monoclinic HfO₂, Si-W pair (Si_Hf–W_Hf), ground-state configuration in each charge state
functional: DFT-r2SCAN
remark: the supercell may bias an open shell's anisotropy; not checked against measurements
slope of the formation energy with tensile biaxial strain in the (001) plane (charge +1, Fermi level at the valence band top): 161 meV/%
slope of the formation energy with tensile strain under uniaxial stress along [100] (charge +1, Fermi level at the valence band top): 18 meV/%

β-Ga2O3 (space group C2/m), Fe on Ga's site next to Ge on Ga's site, in its lowest form at each charge
functional: DD-r²SCAN
remark: the supercell may bias an open shell's anisotropy; not checked against measurements
slope of the formation energy with tensile biaxial strain in the (001) plane (charge 0): -80 meV/%
slope of the formation energy with tensile strain under uniaxial stress along [100] (charge 0): -17 meV/%